Computed values

| Crystal | Symmetry | System | Theory | Remark | Result |
|---|---|---|---|---|---|
| TaMo5N9 | Cm, #8 | - | r²SCAN | - | calculated electronic band gap 0.00 eV |
| LaSmO2I2 | P4mm | - | r2SCANh | 4f moments left out | magnetization M 0.00 Bohr magnetons per atom |
| GdRu15RhGe15 | R3 | - | r²SCAN | - | D_calc 10.12 g/cm^3; E_compound − E_competing phases 104 meV/atom; crystal binding energy relative to isolated atoms 5.31 eV per atom |
| Y3SiTe2 | C2/m, #12 | - | r²SCAN | - | E_form -1.44 eV per atom |
| Cs3Ta2As4O12Cl | P21/m, #11 | point defect Ge_As | r2SCAN, against HSE06's band edges | - | donor transition level below the conduction band minimum 2.38 eV; deepest defect level measured from the nearest band edge 2.10 eV; acceptor transition level relative to the valence band maximum 2.10 eV |
| Dy5Zr3Ir2Al2 | F-43m, #216 | - | r²SCAN | - | mean E_vac for a set of vacancies 1.88 eV |
| OsSiS | P21/c, #14 | - | r2SCAN+rVV10 | - | E_form -0.36 eV per atom |
| Bi14O20(SO4) | Cm, #8 | - | HSE06 | - | calculated smallest valence-to-conduction band separation at the same k-point 4.08 eV; calculated SOC-corrected band gap 3.66 eV; D_calc 8.31 g/cm^3; E_compound − E_competing phases -18 meV/atom |
| CaTi8O6 | P2/m, #10 | - | r²SCAN | - | shear modulus G 106 GPa; Young's modulus 260 GPa |
| Cu3TaTe4 | P-43m | - | r²SCAN | - | D_calc 6.91 g/cm^3; E_compound − E_competing phases -92 meV/atom; crystal binding energy relative to isolated atoms 3.91 eV per atom |
| Sc2GaAlTe6 | Cm | - | G0W0 with spin-orbit coupling | - | calculated electronic band gap 1.00 eV |
| Zn3Ta4O13 | P-1, #2 | - | r²SCAN | - | shear modulus G 70 GPa; Young's modulus 187 GPa |
| ThSiC2 | I-42d, #122 | - | r²SCAN | - | D_calc 8.42 g/cm^3; E_compound − E_competing phases 292 meV/atom; crystal binding energy relative to isolated atoms 6.58 eV per atom |
| cubic KTO | - | - | r2SCAN+rVV10 | - | magnetization M 0.00 Bohr magnetons per atom |
| K2Ni7O14 | R-3, #148 | - | r2SCAN+U+rVV10 | - | calculated electronic band gap 0.72 eV |
| cadmium thiogallate (CdGa2S4) | - | point defect P_S | r2SCAN, against HSE06's band edges | - | donor transition level below the conduction band minimum 1.97 eV; acceptor transition level relative to the valence band maximum 1.73 eV; deepest defect level measured from the nearest band edge 1.57 eV; E_peak of the acceptor emission 1.15 eV; classical capture barrier 0.56 eV |
| Ca11LaYPd11F72 | P1 | - | r²SCAN | - | D_calc 3.90 g/cm^3; E_compound − E_competing phases 28 meV/atom; crystal binding energy relative to isolated atoms 4.10 eV per atom |
| PrAg16Ga8Al7Se32 | P-4, #81 | - | HSEsol | - | D_calc 5.45 g/cm^3; E_compound − E_competing phases 24 meV/atom |
| Y5As6 | R-3m | no spin | r²SCAN | - | volume per atom 24.1 A^3/atom |
| CuSi2P3 | Imm2 | - | HSE06 | - | calculated smallest valence-to-conduction band separation at the same k-point 0.27 eV |
| Li2MgSiTe2Se2 | Pc, #7 | - | r²SCAN | - | E_form -0.94 eV per atom |
| La2CuAlO6 | P21/c, #14 | - | r²SCAN | - | volume per atom 11.2 A^3/atom |
| strontium metavanadate | Pnma, #62 | - | r²SCAN | - | E_form -2.82 eV per atom |
| LuAg4Sc3S8 | P3m1, #156 | - | r²SCAN | - | magnetization M 0.00 Bohr magnetons per atom |
| PtGeSe | P213 | - | r²SCAN | - | E_form -0.60 eV per atom |
| (0 0 1)-oriented Cs2AgCrTe4 surface | Fddd, #70 | - | r2SCAN+rVV10 | - | surface energy per unit area 0.17 J/m² |
| KNiAlH6 | Imma, #74 | - | r²SCAN | - | site magnetic moment (max.) 0.94 μ_B; magnetisation μ0M 0.00 T; energy of the lowest non-ferromagnetic order relative to the ferromagnetic state -158 meV per magnetic atom |
| MgZnO2 | P4/nmm, #129 | - | r²SCAN | - | E_form -2.24 eV per atom |
| Mg3Mo4N8 | P63/mmc, #194 | - | r²SCAN | - | volume per atom 10.2 A^3/atom |
| Ba2Ta2O7 | Cmcm, #63 | - | r²SCAN | - | E_form -3.30 eV per atom |
| NaHg2 | P6/mmm, #191 | - | r²SCAN | - | bulk modulus 29 GPa |
| Mg9Zn10SnTe20 | I-4, #82 | - | r²SCAN | - | E_form -0.74 eV per atom |